Calculated properties

NbGaF6 (space group P312), Mo substituting for Nb, 1 in 6 by r2SCAN meta-GGA => total spin magnetic moment of the cell 0.998 Bohr magnetons, largest single-site spin moment (m_max) 0.876 Bohr magnetons